{"compound": "alpha-cristobalite SiO2 (101) surface carrying 4.9 × 10¹⁴ single silanols/cm²", "system": "band of the O-H stretch of weakly hydrogen-bonded OH bonded to Si (the lower in wavenumber of 2 such; 2 modes per cell) at the reacting site before the step O-H* + HfCp(NMe2)3 → O-Hf(C5H5)(NMe2)2* + HNMe2, computational cell 1.6 nm² in area", "method": "r2SCAN+rVV10", "remark": "such values missed their lab check in r2SCAN+rVV10", "intensity-weighted band center in the harmonic approximation [cm⁻¹]": 3697, "harmonic vibrational frequency upon H-to-D isotopic substitution [cm⁻¹]": 2693}